| compound | case | method | remark | infrared intensity (per cell, field normal to the surface) [km/mol] |
|---|---|---|---|---|
| α-cristobalite SiO2(101) with 4.9 single silanols per nm² | band of the Si-O stretch of OH bonded to Si (mixed with the motion of the slab's own bonds; 2 modes per cell) at the reacting site after the step O-HfI3* + H2O → O-HfI2(OH)* + HI (earlier: HfI4 binds at O-H and loses I as HI), 1.6 nm² cell | PBEsol | not checked against measurements; the product may have lower forms | 130 |